First-principles data

formula; method; remark; log₁₀ of the forward rate constant k_f (s⁻¹) at 200 °C; log₁₀ of the forward rate constant k_f (s⁻¹) at 300 °C; log₁₀ of the forward rate constant k_f (s⁻¹) at 400 °C; log10 of the reverse rate coefficient in s⁻¹ per surface site at 300 °C, for unit coverages of the reacting species
surface reaction COH_ads → OH_ads + C_ads over Rh(100); harmonic transition-state theory on r2SCAN+rVV10//rev-vdW-DF2; the same calculation in rev-vdW-DF2 missed its lab check on barriers; 0.3; 2.4; 3.9; -2.1